{"compound": "RuAl(110) / SiO2(0001) α-quartz (O-terminated) coincidence interface containing interstitial H", "system": "most stable interstitial site that displaces no host atom, one solute atom per 1.26 nm², matched at 10:6 surface cells, rotated by 0°, SiO2 strained by 1.1% and -1%", "method": "r²SCAN", "remark": "not checked against measurements; an idealized interface, with no sites tried inside the SiO2; the partner has distorted; may not be fully relaxed; the host has moments that may be an artifact; the interface was relaxed in a higher electronic state", "ΔE_seg (bulk interstitial reference in RuAl, negative = segregation favored) [eV]": -1.10}